crystal; space group; case; experiment; method; remark; theoretical bandgap energy [eV]
LaIrPb2; Cmcm, No. 63; -; -; HISS; -; 0.00
Sc3AlN4; P2_1/m, No. 11; -; -; DFT (PBEsol); -; 0.17
gallium(III) telluride; I4_1md, No. 109; -; Ga2Te3 (sphalerite, F-43m): band gap = 1.35 eV (298 K); r2SCAN meta-GGA; -; 1.28
Ce3LuTe2SeS; Pm; -; -; DFT-LDA; -; 0.00
Pb3Ge5Se2Te6; Cm, No. 8; uniaxial strain ε = -0.5% along [100]; -; HSE06 hybrid DFT; -; 0.78
Rh5Co; P-3m1, No. 164; -; -; optPBE-vdW; -; 0.00
InGa2Sb3As6; P3m1, No. 156; -; -; HSE06+D3(BJ); -; 0.00
K2Se5; C2/m; at 2 GPa; -; PBE0; -; 2.07
Hg2Al3GaTe8; C2, No. 5; -; -; PBEsol0; -; 2.46
GeSn2Zn3O6; P4mm, No. 99; -; -; r2SCAN+rVV10; -; 1.69
ScGeNO2; I2_12_12_1, No. 24; lattice fixed to that of ScHfNO2; -; HSE06 hybrid DFT; -; 1.44
Li2ZnSiS2Te2; C2, No. 5; -; -; HSE06 hybrid DFT; -; 2.71
Ni2AuAl; F-43m; on the lattice of Ni2AuSn; -; r2SCAN meta-GGA; -; 0.00
AlB2-type tantalum diboride; P6/mmm, No. 191; lattice fixed to that of MoB2; unstrained TaB2 (P6/mmm): band gap = 0 eV (metallic, no gap); r2SCAN meta-GGA; -; 0.00
Mg7Zn; P-6m2, No. 187; uniaxial strain ε = +1% along [1-100]; -; HSE12s; -; 0.00
MgBe3Se4; P-43m, No. 215; -; -; WC; -; 2.62
Sr3Cr2S8; R-3m, No. 166; -; -; HSE06 hybrid DFT; -; 0.00
UGeSe; I4/mmm, No. 139; +1.5% axial strain along [001] at fixed cross-section; -; HSE06 hybrid DFT; -; 0.00
HgSbAs; P3m1; -; -; HSE06+D3(BJ); -; 0.00
AgSnBi2Te4; P2/m, No. 10; external pressure of 2 GPa; -; r2SCAN meta-GGA; -; 0.00
LiBSe2; I-42d, No. 122; uniaxial strain ε = -0.5% along [001]; -; HSE06 hybrid DFT; -; 2.82
Mn2CoGe; P4/mmm, No. 123; -1.5% biaxial strain parallel to (001); -; HSE12; doubtful: it relaxed to a cell whose proportions differ from the given one's by over 8%; 0.00
CsTl2OCl; P4/mbm, No. 127; -; -; HSE06 hybrid DFT; -; 0.00
gallium vanadate; I4_1/a, No. 88; -; -; SCAN+rVV10; -; 2.45
Cd8SeS3Te4; Pm, No. 6; external pressure of 3 GPa; -; HSE12s; -; 0.96
CsEuTe2; P6_3/mmc, No. 194; +2.4% axial strain along [0001] at fixed cross-section; -; PBEsol+SOC; -; 0.00
W2TaSe4Te2; P3m1, No. 156; lattice fixed to that of W2VSe4Te2; -; DFT-LDA; -; 0.00
TaRuFeTl; F-43m, No. 216; -; -; N12; -; 0.00
Sn2PtSe6; C2/m, No. 12; -1% biaxial strain parallel to (001); -; r2SCAN+rVV10; -; 0.73
Lu2Si2S7; C2/m, No. 12; -; -; HSE06 hybrid DFT; -; 2.57
SrCaSb4O8; Cm; -; -; SCAN+rVV10; -; 3.09
InGa7Te2Se6; P3m1, No. 156; external pressure of 6 GPa; -; DFT-LDA; -; 0.00